First-principles data

According to r2SCAN-D4/SMD//B3LYP-D4 with no outer waters, the conversion of [Pb(NH2OH)(H2O)5]²⁺ to [Pb(NH2OH)2(H2O)3]²⁺ in water with uptake of one NH2OH and loss of 2 H2O (ligand, in any protonation state: hydroxylamine) (remark: the same calculation in ωB97M-V/SMD missed its lab check; the method's mean absolute error on like measurements is 8.8 log units) has a log₁₀ K_bind (25 °C) of 3.4.
According to r2SCAN+rVV10, adsorption system of ZnCl2 on hydroxylated Al2O3(0001) (α phase), 15.3 bridging OH nm^-2 (coverage 0.73 per nm², intact) has a Bader net charge on the adsorbed molecule or its fragments of -0.09 e and a VL shift upon adsorption of 1.51 eV.
At the rev-vdW-DF2 level, CH2C(O)O* on Mo(321) shows a net adsorbate charge (Bader partitioning of the electron density) of -1.41 e, a ΔWF on adsorption, 1.11 nm² per adsorbate of 0.23 eV and an upper end of the adsorbate's harmonic vibrational spectrum of 2629 1/cm.
At the transition-state theory on rev-vdW-DF2//r2SCAN+rVV10 level, the reaction [C4H12NSi]* + Hf(NMe2)4 → NMe2* + [C4H12NSi]Hf(NMe2)3* (Hf(NMe2)4 = tetrakis(dimethylamido)hafnium) at a full inhibitor layer of bis(dimethylamino)dimethylsilane (bound by SiMe2(NMe2)2 → SiC4H12N* + C2H6N*; 1.3 per nm²) on bare C54 TiSi2(001) surface (1.57 nm² cell, gas at 10 Pa) (remark: not checked against measurements; from a constrained structure, not a true saddle; other bonds change too; the slab has a lower form; with estimated vibrations) shows a log10 of the rate constant from the adsorbed state in s⁻¹ at 250 °C of -27.6.
According to scalar-relativistic ωB97M-V, an isolated neutral Zn–Ru atom pair (lowest electronic state found, relative to the separate atoms) (remark: not checked against measurements) has an E_int at R = 1.3 Å of 34.69 eV, an E_int at R = 1.4 Å of 22.54 eV, an E_int at R = 1.5 Å of 14.53 eV, an E_int at R = 1.6 Å of 8.998 eV, an E_int at R = 1.8 Å of 3.053 eV and an E_int at R = 2 Å of 0.620 eV.
According to PBEsol on HSE06 geometries, Ga on Si's site next to Ga on Si's site in diamond cubic Si in Fd-3m (charge -1, spin 1/2, about D3d symmetry, nucleus: Si with 3 Si at 2.34 to 2.36 Å and 1 Ga at 2.38 Å, 2.38 Å from the atom with the most spin, mean of 6 alike) (remark: the isotropic part lacks core polarization) has a Si-29 contact hyperfine constant of -4.35 MHz and an axial spin-dipolar term b of the ²⁹Si A-tensor (A∥ = a_iso + 2b) of -2.84 MHz.
At the PBEsol ΔSCF on r2SCAN+rVV10 geometries level, an O atom (in a molecule with no bond to the surface; bonded to C; accepting 2 H bonds from O) of intact adsorbed 2,2,6,6-tetramethyl-3,5-heptanedione (enol) on low-cristobalite SiO2 (101) facet terminated by single silanols at 4.9/nm² (coverage 0.61 per nm²) (remark: not checked against measurements) shows a core-level O 1s binding-energy shift (relative to O bonded to C in gaseous Hthd) of 0.76 eV.
According to HSE06-D3(BJ)//r2SCAN+rVV10 with a ωB97M-V cluster correction, the etch step (*Ge)(*GeH)(*Si)SiH + HF(g) → (*Ge)(*GeH)SiHF + *SiH (HF breaking the Si-Si back bond) on (100) surface of Si0.5Ge0.5 in the 2×1 reconstruction with one H at each end of every dimer (at the Si that starts bonded to H at 1.49, Si at 2.36, Ge at 2.40 and Ge at 2.45 Å, whose 2.36 Å bond breaks, 1.22 nm² cell) (remark: not checked against measurements; one random arrangement of the alloy) has an E_ads = E(surface + reactant) − E(surface) − E(reactant) of -0.19 eV and an energy of the product state with respect to the non-interacting reactants of -0.65 eV.
At the r2SCAN + a Boltzmann size-effect model level, B27 TiSi ((100) top surface, current along [010], single crystal with fully diffuse surfaces) (remark: not checked against measurements; its bulk resistivity comes from a calculation that missed its lab check) shows a 295 K resistivity of a square nanowire, 5 nm × 5 nm cross-section of 74.9 micro-ohm cm, a 295 K resistivity of a square nanowire, 10 nm × 10 nm cross-section of 47.9 micro-ohm cm and a 295 K resistivity of a square nanowire, 20 nm × 20 nm cross-section of 33.8 micro-ohm cm.
At the rev-vdW-DF2 level, an atom of nitrogen bound to the silicon-terminated (111) face of CoSi2 already covered with 5.4 SiCl units per square nanometer (1.12 nm² cell) (remark: this method missed its lab check on clean surfaces; the surface itself rearranges) shows an adsorption energy penalty vs. the clean surface (positive = weaker binding) of 0.44 eV.
According to r2SCAN meta-GGA, a suspended (100)-oriented film, 0.38 nm in thickness, of Rh in No. 225 (2 atomic layers) (remark: magnetic here, unlike the bulk, perhaps spuriously; functionals differ widely on its moments) has an electronic density of states at the Fermi energy, N(E_F) of 1.62 states/(eV atom).
According to rev-vdW-DF2, the reaction 3/2 [RhCl(CO)2]2(g) + 11/6 Si3H8(g) → Rh3Si4(s) + 3/2 SiCl2(g) + 6 CO(g) + 22/3 H2(g) (remark: this method missed its lab check, putting depositions too far uphill) has a reaction energy (electronic) of -1.45 eV, a free energy of reaction, ΔG_r, at 200 °C and a partial pressure of 1 bar for each gas of -8.72 eV, a free energy of reaction, ΔG_r, at 300 °C and a partial pressure of 1 bar for each gas of -10.08 eV and a free energy of reaction, ΔG_r, at 400 °C and a partial pressure of 1 bar for each gas of -11.44 eV.